{"compound": "Fe5Si3", "space_group": "P63/mcm", "method": "vdW-DF-cx", "density of states within about 0.4 eV of the Fermi energy [states/eV per atom]": 0.917, "spin polarisation in the vicinity of the Fermi level [%]": -42.49, "largest atomic spin magnetic moment [μ_B]": 1.826, "experiment": "ordered moment 1.05 μB (D8_8 (Mn5Si3 type), for Fe, 0 K, 4d site)"}
{"compound": "Ba2Ag4Zn3Ga", "space_group": "P-4m2, no. 115", "method": "vdW-DF2", "density of states within about 0.4 eV of the Fermi energy [states/eV per atom]": 0.532}
{"compound": "Sc6Zn6Sn2Si", "space_group": "C2/m", "method": "LDA", "ΔH_f [eV/atom]": -0.51}
{"compound": "CaCuBi(110) slab", "space_group": "F-43m, no. 216", "system": "7.0 Å thick film", "method": "SOGGA", "electron affinity χ [eV]": 3.48}
{"compound": "Hf3Zr2S6Se4", "space_group": "P3m1, no. 156", "system": "substitutional Sc on the Zr site (Sc_Zr) (next to 6 S), 1 of 6 replaced", "method": "r2SCAN+D3(BJ)", "lattice constant a [angstrom]": 3.693, "lattice parameter c [angstrom]": 29.66, "average bond length at the dopant site (6 nearest neighbors) [angstrom]": 2.573, "per-atom volume change ΔV/V_0 [%]": -1.115}
{"compound": "Mg2ScNi9", "space_group": "R-3m, no. 166", "system": "substitutional Cd on the Mg site (Cd_Mg), 1 of 6 replaced", "method": "PBEsol", "density of states within about 0.4 eV of the Fermi energy [states/eV per atom]": 1.068, "spin polarisation in the vicinity of the Fermi level [%]": -14.31, "net μ_spin per cell [μ_B]": 4.899, "largest atomic spin magnetic moment [μ_B]": 0.220}
{"compound": "Nb4ZnSnC2", "space_group": "P-6m2, no. 187", "system": "neutral Zn-on-Sn antisite (Zn_Sn), vs. pure elements, 32 atoms/cell", "method": "optPBE-vdW", "remark": "doubtful: it includes the strain energy of another functional's geometry", "energy of formation [eV]": -0.52}
{"compound": "YZrAs", "space_group": "P4/nmm", "system": "(100) surface, 6.1 Å film", "method": "AM05", "computed bandgap [eV]": 0.00}
{"compound": "SrFeRhAs2(100) slab", "space_group": "I-4m2, no. 119", "system": "4.0 Å thick film", "method": "r2SCAN+rVV10", "remark": "doubtful: it includes the strain energy of another functional's geometry", "surface energy [J/m²]": 1.02}
{"compound": "Zr6Al2P", "space_group": "P-62m, no. 189", "system": "neutral Zr interstitial (Zr_i), 27-atom supercell", "method": "r2SCAN", "density of states within about 0.4 eV of the Fermi energy [states/eV per atom]": 0.775}
{"compound": "NiZnAs", "space_group": "F-43m, no. 216", "system": "substitutional Ag on the Ni site (Ag_Ni), 1 of 8 replaced", "method": "PBEsol", "density of states within about 0.4 eV of the Fermi energy [states/eV per atom]": 0.354}
{"compound": "Co5Pd", "space_group": "P4/mmm", "method": "SevenNet-l3i5 (machine-learned potential)", "modulus of rigidity (Hill average) [GPa]": 67.32, "Hill-averaged Young's modulus [GPa]": 176.9, "elastic stiffness c11 [GPa]": 276.5, "elastic stiffness c12 [GPa]": 33.28, "elastic stiffness c13 [GPa]": 154.2, "elastic stiffness c33 [GPa]": 223.8}
{"compound": "Nb5Se4", "space_group": "I4/m, no. 87", "system": "substitutional Y on the Nb site (Y_Nb) (7-fold site), 1 of 15 replaced", "method": "optB88-vdW", "remark": "doubtful: it includes the strain energy of another functional's geometry", "substitution energy E_sub [eV]": -1.37}
{"compound": "Ta3Zn2N", "space_group": "P4132, no. 213", "method": "AM05", "remark": "doubtful: it includes the strain energy of another functional's geometry", "ΔH_f [eV/atom]": -0.58}
{"compound": "Pt6Cu5Sb", "space_group": "Immm, no. 71", "method": "HSE06", "computed bandgap [eV]": 0.00}
{"compound": "NiHfP2", "space_group": "P4/nmm, no. 129", "system": "neutral C at an interstitial site (C_i), 32-atom supercell", "method": "rVV10", "remark": "doubtful: the average over energy may be far from the value at the Fermi level itself, and can even change the other way", "density of states within about 0.4 eV of the Fermi energy [states/eV per atom]": 0.407}